r2SCAN+U gives NiSiO4 (space group C2/m) a largest atomic moment of 1.72 μB, a magnetisation of 0.00 T and a lead of parallel spins over the best other order of -9 meV per magnetic atom.

r²SCAN gives Co6NiPt (space group Fm-3m) a largest atomic moment of 2.06 μB, a magnetisation of 1.61 T, a size of the spin polarisation at Fermi level of 61 % and a lead of parallel spins over the best other order of 133.5 meV per magnetic atom.

r²SCAN gives TaNi9Ga2 (space group P4/mmm) (remark: the magnetic order is undecided) a largest atomic moment of 0.23 μB, a magnetisation of 0.07 T, a size of the spin polarisation at Fermi level of 74 % and a lead of parallel spins over the best other order of 0.0 meV per magnetic atom.

r²SCAN gives Ti2MoFe6 (space group P6_3/mmc) a largest atomic moment of 2.56 μB, a magnetisation of 1.24 T and a size of the spin polarisation at Fermi level of 12 %.

r2SCAN+U predicts that chromium orthovanadate (CrVO4) (space group Cmm2) has a largest atomic moment of 2.32 μB, a magnetisation of 0.00 T and a lead of parallel spins over the best other order of -11.5 meV per magnetic atom. Measurements on CrVO4 (CrVO4 type, Cmcm) find an ordered moment of 2.1 μB (for Cr, neutron diffraction).

r²SCAN predicts that CrTiO4 (space group P2_1/c) has a largest atomic moment of 1.77 μB, a magnetisation of 0.39 T, a size of the spin polarisation at Fermi level of 100 % and a lead of parallel spins over the best other order of 10 meV per magnetic atom.

r²SCAN gives Mn2O(PO4) (space group C2/c) a largest atomic moment of 4.13 μB, a magnetisation of 0.00 T and a lead of parallel spins over the best other order of -57 meV per magnetic atom.

HSE06 gives CaZn3Fe8O16 (space group C2) (remark: the magnetic order is undecided) a largest atomic moment of 4.05 μB, a magnetisation of 1.14 T and a lead of parallel spins over the best other order of -74 meV per magnetic atom.

r²SCAN predicts that Ba2OsC2 (space group I4/mmm) (remark: the magnetic order is undecided) has a largest atomic moment of 0.39 μB, a magnetisation of 0.18 T and a size of the spin polarisation at Fermi level of 100 %.

r²SCAN predicts that Eu3Hf3Sb4 (space group P-6m2) (remark: the magnetic order is undecided) has a largest atomic moment of 6.96 μB, a magnetisation of 0.81 T, a size of the spin polarisation at Fermi level of 43 % and a lead of parallel spins over the best other order of 0.0 meV per magnetic atom.

r²SCAN gives CuHgF7 (space group P-1) a largest atomic moment of 1.09 μB, a magnetisation of 0.00 T and a lead of parallel spins over the best other order of -121 meV per magnetic atom.

r2SCAN+U gives Ba2LaWO6 (space group P2_1/c) (remark: the magnetic order is undecided) a largest atomic moment of 0.43 μB and a lead of parallel spins over the best other order of 0.0 meV per magnetic atom.

r²SCAN predicts that Ca3RuO5 (space group P2_1) (remark: the magnetic order is undecided) has a largest atomic moment of 1.09 μB, a magnetisation of 0.19 T and a lead of parallel spins over the best other order of 1 meV per magnetic atom.

r2SCAN+U predicts that SrMnO2(SO4) (space group P-1) (remark: the magnetic order is undecided) has a largest atomic moment of 2.75 μB, a magnetisation of 0.29 T, a size of the spin polarisation at Fermi level of 98 % and a lead of parallel spins over the best other order of 0.0 meV per magnetic atom.

r²SCAN predicts that ZrVGe2 (space group P-3m1) has a largest atomic moment of 1.42 μB, a magnetisation of 0.00 T, a size of the spin polarisation at Fermi level of 0.00 % and a lead of parallel spins over the best other order of -18 meV per magnetic atom.

r²SCAN gives Co2Ni3In (space group Cm) (remark: the magnetic order is undecided) a largest atomic moment of 2.13 μB, a magnetisation of 0.82 T, a size of the spin polarisation at Fermi level of 40 % and a lead of parallel spins over the best other order of 0.0 meV per magnetic atom.